| crystal | space group | system | lab value | method | remark | formation energy [eV/atom] |
|---|---|---|---|---|---|---|
| AlBNP | No. 160 | - | - | PBE+D3(BJ) | - | -0.84 |
| Fe7P6As | No. 36 | - | - | PBE | - | -0.51 |
| KFeZr2F11 | No. 12 | - | - | PBE+U | - | -3.70 |
| Sr3PbTi2O9 | No. 164 | - | - | LDA | - | -3.02 |
| ordered AlSe0.75S0.25 | No. 187 | - | - | PBE+D3(BJ) | - | -0.71 |
| scandium(III) telluride | No. 166 | - | - | PBE+D3(BJ) | - | -1.18 |
| ordered InP0.2As0.8 | No. 119 | - | - | PET-MAD-S 1.6 (machine-learned potential) | - | -0.38 |
| ordered ZnS0.8Se0.2 | No. 44 | - | - | SevenNet-0+D3(BJ) (machine-learned potential) | - | -0.83 |
| 4H-silicon carbide | - | input structure: variant 2 in space group P63mc | formation enthalpy -66.6 kJ/mol (4H) | PBEsol | - | -0.27 |
| Si2CGe | R3m | - | - | r2SCAN | - | 0.34 |
| ordered GeSe0.75Te0.25 | No. 6 | - | - | r2SCAN+rVV10 | - | -0.15 |
| Co3Pd | P-6m2 | - | - | LDA | doubtful: it includes the strain energy of another functional's geometry | 0.10 |